DFT results

- Cu2Rh4Y2B (I4/mmm): r2SCAN reflection dip wavelength λ_dip 500 nm, reflectance at the dip 50 %
- Ca2(CN2)F2 (P-3m1): r2SCAN shear elastic modulus 19.9 GPa, modulus of elasticity 55.1 GPa, Poisson's ratio ν 0.39, D_calc 2.66 g cm⁻³, B 79.5 GPa, AU 3.5